Calculations on KCe(CO3)(PO4) (space group P21) with r2SCAN yield a conduction-band effective mass along a of 26 m_0.
Calculations on YScO2S (space group P4mm) with r2SCAN yield an electron effective mass in the ab plane of 1.0 m_0 and an electron m* (∥ c) of 0.78 m_0.
With r2SCAN, we obtain for alpha-K3NiO2 an electron effective mass in the ab plane of 8.2 m_0 and an electron m* (∥ c) of 34 m_0.
Calculations on K2Sn(AsO4)2 (space group P-3) with r2SCAN yield an electron effective mass in the ab plane of 0.49 m_0 and an electron m* (∥ c) of 0.67 m_0.
Calculations on KHgRuCl6 (space group P312) with r2SCAN+rVV10 yield an electron effective mass in the ab plane of 3.1 m_0 and an electron m* (∥ c) of 16 m_0.
Calculations on C20H24N8O6S6 (space group P-1) with r2SCAN+rVV10 yield an effective mass of electrons along the crystallographic b axis of 2.3 m_0.
With r2SCAN+rVV10, we obtain for Bi3TeBr7 (space group P3m1) an electron effective mass in the ab plane of 0.31 m_0 and an electron m* (∥ c) of 1.9 m_0.
Calculations on TlAgBe2F6 (space group C2/c) with r2SCAN yield an electron effective mass me* at 2° from the (001) normal of 0.84 m_0, an effective mass of electrons along the crystallographic b axis of 0.99 m_0 and a me* at 2° from a of 1.5 m_0.
Calculations on TbHoSi2O7 (space group C2) with r2SCAN yield an electron m* at 19° relative to [10−1] of 0.49 m_0, an electron m* at 3° relative to [101] of 0.54 m_0 and an effective mass of electrons along the crystallographic b axis of 0.57 m_0.
Calculations on ordered Rb1.5K0.5FeO4 (space group P-3m1) with r2SCAN+U yield an electron effective mass in the ab plane of 3.9 m_0.
With r2SCAN, we obtain for Bi3AsO7 (space group C2221) an electron m* (∥ c) of 0.34 m_0, an effective mass of electrons along the crystallographic b axis of 0.66 m_0 and a conduction-band effective mass along a of 0.84 m_0.
With r2SCAN+rVV10, we obtain for Sr2SiTe2S2 (space group P21/m) an electron m* (∥ c) of 0.18 m_0, an effective electron mass along a* of 0.92 m_0 and an effective mass of electrons along the crystallographic b axis of 1.0 m_0.
Calculations on RbHgAsCl6 (space group P312) with r2SCAN+rVV10 yield an electron effective mass in the ab plane of 1.1 m_0 and an electron m* (∥ c) of 1.4 m_0.
With r2SCAN+U+rVV10, we obtain for Tl2PbMnCl6 (space group P-1) an electron m* at 27° relative to [10−1] of 0.68 m_0, an electron effective mass me* at 11° from the (001) normal of 0.83 m_0 and a me* at 6° from b of 1.6 m_0.
With r2SCAN, we obtain for K2NdAcO4 (space group P2/m) an electron m* at 10° relative to [101] of 0.63 m_0, an effective mass of electrons along the crystallographic b axis of 0.74 m_0 and an electron m* at 11° relative to [10−1] of 0.85 m_0.
Calculations on CsPbHoCl6 (space group P312) with r2SCAN+rVV10 yield an electron effective mass in the ab plane of 2.7 m_0 and an electron m* (∥ c) of 3.1 m_0.
With r2SCAN+U, we obtain for Sr2LaV3O9 (space group C2/m) an electron m* at 14° relative to [101] of 0.86 m_0, an electron effective mass in a direction tilted 20 degrees from the c axis of 2.3 m_0 and an effective mass of electrons along the crystallographic b axis of 2.4 m_0.
With r2SCAN+rVV10, we obtain for Ag5AlCl8 (space group I-4m2) an electron effective mass in the ab plane of 0.56 m_0 and an electron m* (∥ c) of 0.43 m_0.
With r2SCAN+rVV10, we obtain for Cs3ScNp2S6 (space group C2/m) a conduction-band effective mass along a of 0.37 m_0, an effective mass of electrons along the crystallographic b axis of 0.37 m_0 and a conduction-band effective mass normal to the (001) plane of 11 m_0.
With r2SCAN+rVV10, we obtain for C12H12FeN10O2 (space group P21/c) an electron m* at 8° relative to [10−1] of 2.8 m_0, an electron m* at 15° relative to [101] of 9.6 m_0 and an effective mass of electrons along the crystallographic b axis of 13 m_0.
With r2SCAN, we obtain for KLiY2O4 (space group Cmcm) a conduction-band effective mass along a of 0.49 m_0, an effective mass of electrons along the crystallographic b axis of 0.98 m_0 and an electron m* (∥ c) of 1.9 m_0.
With r2SCAN+rVV10, we obtain for C18H20N4NiO6 (space group P-1) an electron effective mass m* along a direction tilted 19° from the reciprocal axis b* of 5.9 m_0, a me* at 19° from a of 12 m_0 and an electron effective mass me* at 17° from the (001) normal of 32 m_0.
With r2SCAN+rVV10, we obtain for C14H11F6N2OP (space group P-1) a me* (6° from a*) of 0.97 m_0, an electron effective mass in a direction tilted 19 degrees from the c axis of 3.6 m_0 and a me* at 16° from b of 11 m_0.
With r2SCAN, we obtain for Ca2Cu3O4Br2 (space group I4/mmm) an electron effective mass in the ab plane of 0.78 m_0 and an electron m* (∥ c) of 28 m_0.
Calculations on Cm2H4Te (space group R-3m) with r2SCAN yield an electron effective mass in the ab plane of 1.2 m_0 and an electron m* (∥ c) of 4.8 m_0.
With r2SCAN+rVV10, we obtain for Cs2Hg3Cl8 (space group C2/m) an electron effective mass me* at 18° from the (001) normal of 0.66 m_0, an effective mass of electrons along the crystallographic b axis of 0.71 m_0 and a me* at 18° from a of 0.86 m_0.
With r2SCAN, we obtain for Ba3TaN3Cl2 (space group P63cm) an electron effective mass in the ab plane of 2.6 m_0 and an electron m* (∥ c) of 0.62 m_0.
With r2SCAN+rVV10, we obtain for Cs2RbYCl6 (space group Pmmn) an electron m* (∥ c) of 0.59 m_0, a conduction-band effective mass along a of 0.80 m_0 and an effective mass of electrons along the crystallographic b axis of 0.95 m_0.
With r2SCAN+rVV10, we obtain for Ba6TeS5 (space group C2/m) an electron m* at 9° relative to [10−1] of 0.43 m_0, an electron m* at 9° relative to [101] of 0.44 m_0 and an effective mass of electrons along the crystallographic b axis of 0.45 m_0.
Calculations on Ca3Hf3MoN8 (space group R-3m) with r2SCAN yield an electron effective mass in the ab plane of 0.39 m_0 and an electron m* (∥ c) of 0.50 m_0.
With r2SCAN+rVV10, we obtain for C28H32N2Si2 (space group P-1) an electron m* at 19° relative to [1−10] of 0.87 m_0, an electron m* at 12° relative to [011] of 3.4 m_0 and an electron m* at 20° relative to [110] of 22 m_0.
With r2SCAN+U, we obtain for Co6OF11 (space group Amm2) an electron m* (∥ c) of 4.9 m_0.